Simulation summary

[transition-state theory on r2SCAN+rVV10 (no better than guessing on published processes)] W native oxide (a-WO3 model, OH coverage 4.1 nm⁻²) versus a-SiO2 (OH coverage 4.1 nm⁻²), initial uptake of tricarbonyl(trimethylenemethane)ruthenium with no inhibitor, precursor gas at 10 Pa (remark: this method missed its lab check on sticking probabilities; first steps on ideal surfaces, not a film's selectivity; one patch of a glass that a learned potential made; the limits are for a further step that takes 1 s or no time; the reference surface relaxed to a lower form; the slab has a lower form; this approach missed its lab check on selectivity): lower limit of log10 of the uptake rate on oxidised W over that on SiO2 (250 °C) = -1.3, lower limit of log10 of the uptake rate on oxidised W over that on SiO2 (350 °C) = -3.1, upper limit of log10 of the uptake rate on oxidised W over that on SiO2 (250 °C) = 2.0, upper limit of log10 of the uptake rate on oxidised W over that on SiO2 (350 °C) = 3.9